DFT results

| Compound | Space group | Case | Functional | Remark | Principal ⁶⁹Ga hyperfine value (smallest in size) [MHz] | Principal ⁶⁹Ga hyperfine value (middle in size) [MHz] | Principal ⁶⁹Ga hyperfine value (largest in size) [MHz] |
|---|---|---|---|---|---|---|---|
| wurtzite GaN | P63mc | B on Ga's site next to Sc on Ga's site, charge +1, spin 1/2, about Cs symmetry, nucleus: Ga with 4 N at 1.94 to 1.95 Å, 3.49 Å from the atom with the most spin | HSE06 | the isotropic part lacks core polarization | -8.08 | -9.30 | -9.65 |